Simulation summary

rev-vdW-DF2 predicts that the band of the Si-O stretch of OH bonded to Si (one mode per cell) at the reacting site after the step Zr-O-H* + Hf(NMe2)4 → Zr-O-Hf(NMe2)3* + HNMe2 (earlier: ZrCl4 binds at O-H and loses Cl as HCl, then H2O replaces the grafted group's Cl with OH, releasing HCl (three times)) on low-cristobalite SiO$_2$(101) (single-silanol coverage: 4.9 nm⁻²) (slab model with a cell area of 1.6 nm²) (remark: not checked against measurements; the product may have lower forms) has an out-of-plane IR intensity per cell of 5.2 km/mol.